Computed values

| compound | system | theory | remark | difference of the Hf 4f binding energy from that of gaseous HfF4 (the solid's counted from the Fermi level, and the gas's from the vacuum level) [eV] |
|---|---|---|---|---|
| monoclinic-phase HfO$_2$(010) capacitor with Mo(110) electrodes and 5.6 excess O atoms per nm² | Hf atom (bonded to 1 H at 1.98 Å and 6 O at 2.06 to 2.29 Å; bonded to the added H; 2.7 Å into the monoclinic HfO2(010) from the electrode's outer plane) at interstitial H (1.6 Å into the monoclinic HfO2(010) from the electrode's outer plane) in a stack | LAK ΔSCF on r2SCAN geometries | atoms' shifts narrowly missed their lab check; one small model of the interface; the oxide's binding energies are probably too high | -8.98 |
| m-HfO$_2$(010) with TiN(001) top and bottom electrodes and 7.5 additional O atoms per nm² | Hf atom (bonded to 5 O at 2.03 to 2.27 Å and 1 N at 2.05 Å; bonded to the added N; 3.0 Å into the monoclinic HfO2(010) from the electrode's outer plane) at N on O's site (1.5 Å into the monoclinic HfO2(010) from the electrode's outer plane) in a stack | PBEsol ΔSCF on r2SCAN geometries | atoms' shifts narrowly missed their lab check; one small model of the interface; includes a wider rearrangement of the stack; the oxide's binding energies are probably too high | -9.14 |